Calculated properties

r²SCAN predicts that CdTe (F-43m, cubic) (in tension along [100], other stresses relaxed) (remark: past the first instability in r2SCAN) has a ρv² of the slowest elastic wave at 32.5% elongation of -0.6 GPa, a ρv² of the slowest elastic wave at 35% elongation of -1.7 GPa and a ρv² of the slowest elastic wave at 40% elongation of -7.2 GPa. PBE0-D3(BJ) predicts that the gas-phase reaction WCl → W + Cl has an interatomic distance from tungsten to the chlorine atom of the leaving ligand in the reactant of 2.264 Å, a summed Wiberg-Mayer bond order to the departing ligand of 1.00, a relaxed force constant of the dissociating bond of 256 N/m, an atoms-in-molecules (AIM) charge on the leaving ligand in the reactant of -0.60 e and an electronic dissociation energy with fragments kept at their geometries in the reactant of 402 kJ/mol. G0W0@r2SCAN + r2SCAN relaxation energies gives substitutional O on the As site in c-AsB (remark: not converged with the cell's size; not checked against measurements) a (1+/0) donor level above the valence band of 0.59 eV. harmonic transition-state theory on r2SCAN+rVV10//rev-vdW-DF2 gives the reaction CH* → C* + H* on Al/Sc-terminated Al3Sc(111) precovered with 13.8 Al per nm² (1.16 nm² cell) (remark: the same calculation in rev-vdW-DF2 missed its lab check on clean surfaces' barriers) a log10(k<sub>f</sub>/s⁻¹) at 200 °C of -2.5, a log10(k<sub>f</sub>/s⁻¹) at 300 °C of 0.3, a log10(k<sub>f</sub>/s⁻¹) at 400 °C of 2.2 and a log10 of the reverse rate constant in s⁻¹ at 300 °C, per site at unit coverages of 6.0. LAK ΔSCF on r2SCAN geometries gives a Zn atom (neighbours O at 1.92, 2.00 and 2.08 Å; H at 1.69 Å; nearest metal Ga at 2.99 Å; 1.69 Å from the defect) at an O vacancy holding two H (charge 0; as two H on metals; the missing O was bonded to 1 Ga and 2 Zn; nearest metals Zn at 1.5 Å, Zn at 2.7 Å, Zn at 2.8 Å, Zn at 3.5 Å and Ga at 3.5 Å) in amorphous InGaZnO<sub>4</sub> (remark: not checked against measurements; a learned potential made the glass; the structure isn't a minimum in HSE06; includes a lasting rearrangement of the glass) an E<sub>B</sub>(Zn 2p) − ⟨E<sub>B</sub>(Zn 2p, defect-free film)⟩ of 0.11 eV. rev-vdW-DF2 gives the band of the symmetric Si-Cl stretch of Cl bonded to Si (one mode per cell) at the reacting site after the step SiH2Cl2(g) → SiHCl2* + H* (at two bonded surface atoms (bare Ge and bare Ge)) on otherwise H-covered Ge(110) (1.4 nm² cell) (remark: the product may have lower forms) an average bond length for the stretching mode of 2.074 Å. B2GP-PLYP-D3(BJ)//ωB97X-D3(BJ) gives the gas-phase dissociative electron attachment e⁻ + SnMe3Ph → SnMe3 + Ph⁻ (remark: not checked against measurements) a thermochemical threshold at 0 K of 2.44 eV. r2SCAN+rVV10 predicts that wurtzite ZnO alloyed with Mg at 33.3% of the cation sites ((0001) film at -2% biaxial strain, one quasi-random Zn32Mg16O48 cell) (remark: this method missed its lab check) has an optical dielectric constant normal to the c-axis of 3.64 and an ε<sub>∞</sub>,∥ of 3.75. HSE06 gives a germanium–silicon divacancy in zinc-blende GeSi (an ordered alloy, charge -1, spin 1/2, about C1 symmetry, nucleus: Si with 3 Ge at 2.47 to 2.61 Å and 2 Si at 2.78 to 2.82 Å, 4.41 Å from the atom with the most spin) (remark: the ground state is unsure; sensitive to the k-mesh; rough, as it's sensitive to the k-mesh; the isotropic part lacks core polarization) a smallest-magnitude principal value of the ²⁹Si hyperfine tensor of -41.8 MHz, a ²⁹Si principal hyperfine coupling constant (intermediate in magnitude) of -47.3 MHz and a ²⁹Si HF tensor principal value A<sub>ii</sub> (largest in magnitude) of -50.3 MHz. scalar-relativistic LDA gives an isolated B⁰–Zr⁰ atom pair (lowest electronic state found, head-on collision, by centre-of-mass energy) (remark: not checked against measurements) a turning-point distance for a collision energy of 1000 eV of 0.3752 Å and a turning-point distance for a collision energy of 3000 eV of 0.230 Å. r²SCAN gives copper interstitial in amorphous Zn<sub>2</sub>SiO<sub>4</sub> (charge -1, mean over cells' lowest sites) (remark: a learned potential made the glass) a Bader charge on the Cu atom of 0.33 e and a total magnetization of 0 Bohr magnetons. PBEsol on rescaled r2SCAN geometries gives H bound to the V vacancy in NV<sub>2</sub> (P-31m, trigonal) (H next to 5 V and 2 N, including the vacancy's formation, H taken from H2 gas, removed V referred to the pure element) (remark: not checked against measurements) a solution energy without ZPE correction of 2.55 eV and a ΔE<sub>sol</sub> (with r2SCAN ZPE correction) of 2.61 eV.